{"compound": "reaction SiI2* → SiI* + I* on Si-terminated ZrSi2(021) (axes c < a < b)", "method": "r2SCAN+rVV10//rev-vdW-DF2", "remark": "the same calculation in rev-vdW-DF2 missed its lab check", "activation barrier relative to the adsorbed reactant [eV]": 0.09, "apparent activation energy relative to the gas-phase reactant [eV]": -2.73}
{"compound": "2H-MoSe2", "space_group": "P63/mmc, no. 194", "system": "La-on-Mo substitution", "method": "HSE06", "remark": "not checked against measurements", "maximum stable charge state, q_max [e]": 0.00}